crystal  symmetry  case  method  remark  surface energy [J/m2]
BeAg2SiO4(101)  I-4, No. 82  -  DFT (r2SCAN)  may be polar  0.89
SnGaNb6(111)  Pm-3, No. 200  -  DFT (r2SCAN)  -  1.92
Al2Cd5Te8(110)  I-4m2, No. 119  -  r2SCAN+rVV10  -  0.49
CdPd3La2(102)  Pmc21, No. 26  -  DFT (r2SCAN)  -  0.88
laurite (RuS2)  -  (201) slab  r2SCAN+rVV10  -  1.95
Cd4SiSe6(110)  Cc, No. 9  -  r2SCAN+rVV10  -  0.51
CuHf6N4  P-3m1  (01-12) surface  DFT (r2SCAN)  -  1.92
NiGa2O4  Imma  (001) surface  DFT (r2SCAN)  -  1.59
ikunolite (Bi4S3)  R-3m  (0001) surface  r2SCAN+rVV10  -  0.19
Zr2ScSb(110)  P42/mmc, No. 131  -  DFT-PBEsol  -  1.51
Cs2GeTe4(110)  Pnma, No. 62  -  r2SCAN+rVV10  -  0.33
IrTi3O(110)  Cmcm, No. 63  -  DFT (r2SCAN)  -  2.22